Computed values

## nitrogen vacancy near the SiO<sub>2</sub>/GaN(1-100) interface, 4.4-Å depth into GaN relative to interface 2, bonded to 4 Ga atoms
HSE06 results
remark: one site in one model; this method missed its lab check
Fermi-contact term A<sub>iso</sub> for Ga-69, atom of highest spin density, q = +2: 84.7 MHz